Crystal & Case & Functional & Remark & Segregation energy from its most stable form, off the lattice sites beside an empty Co site, in bulk CoSi2 (negative if bound) [eV] \\
\hline
Mg substituting for Co at the coincidence interface of Si-terminated CoSi2(111) with N-terminated WC-type TaN(0001) & solute on an Co site, 0.6 Å from the interface, 0.86 nm²/solute, 7:12 matched surface cells, rotated 10.9°, TaN strained by -2.2%/-2.2% & DFT-r2SCAN & not checked against measurements; an idealized interface, with no sites tried inside the TaN; may depend strongly on the coverage; a lower structure may exist; the clean interface may be only metastable & -3.02 \\